First-principles data

Compound & Space group & Case & Functional & Result \\
\hline
Zn2CuRh3 & #65 & - & DFT (PBEsol) & θ_D from the mean sound velocity 369.4 K \\
MoTa5 & #65 & (010) face, 20.8 Å thick layer & DFT-LDA & D(E) averaged from about 0.2 eV below to about 0.2 eV above E_F 1.173 states/eV per atom \\
Cd8Te3Se4S & #156 & - & Stillinger-Weber (force field) & θ_D from the mean sound velocity 229.8 K \\
NaIBr2 & #194 & (11-20) face, 6.9 Å thick layer & DFT (r2SCAN) & γ_surf 0.11 J m-2 \\
Nb6PtAg & Pm-3 & - & SG4 & D(E) averaged from about 0.4 eV below to about 0.4 eV above E_F 1.050 states/eV per atom \\
LiNaTe & #62 & (001) face, 8.3 Å thick layer & hybrid DFT (HSE06) & conduction band minimum below the vacuum level 1.64 eV \\
SrMgRh2Ge2 & P4mm & neutral Rh-on-Mg antisite, 24-atom cell & DFT (r2SCAN) & mean outward NN displacement Δr around the defect -0.078 Å; greatest distance moved by any host atom 0.295 Å \\
infinite-layer CuCaO2 & - & nitrogen substituting for oxygen, 1/16 substitution & hybrid DFT (HSE06) & D(E) averaged from about 0.4 eV below to about 0.4 eV above E_F 0.184 states/eV per atom \\